Calculated properties

Compound; Symmetry; Case; Functional; Remark; Net spin moment of the cell [μB]; Largest spin moment on one atom [μB]
tetragonal In2S2Te; I4_1md, no. 109; antimony atom occupying a sulfur lattice site (Sb_S), 1/12 substitution; r²SCAN; doubtful; 0.333; 0.082
tetragonal SbSr2; I4/mmm, no. 139; tin atom occupying an antimony lattice site (Sn_Sb), 1/10 substitution; N12; -; 0.999; 0.015